First-principles data

| formula | system | functional | remark | nearest-neighbor distance of Ru [Å] |
|---|---|---|---|---|
| an extra Ru atom in amorphous In2O3 | charge 0, mean over cells' lowest sites | DFT (r2SCAN) | this method missed its lab check; a learned potential made the glass; charge or spin leaves the guest in some cells | 2.06 |
| interstitial Ru in porous organosilicate glass (SiCOH) (methyl:Si ratio 2:3) | charge 0, mean over cells' lowest sites | DFT (r2SCAN) | this method missed its lab check; the glass is a bond-switching model | 1.54 |
| one extra Ru atom in organosilicate glass (SiCOH) with a 1:1 methyl:Si ratio | charge +2, mean over cells' lowest sites | DFT (r2SCAN) | this method missed its lab check; the glass is a bond-switching model | 1.97 |
| Ru atom inserted into amorphous ZrO<sub>2</sub> | charge 0, mean over cells' lowest sites | DFT (r2SCAN) | this method missed its lab check; a learned potential made the glass | 2.07 |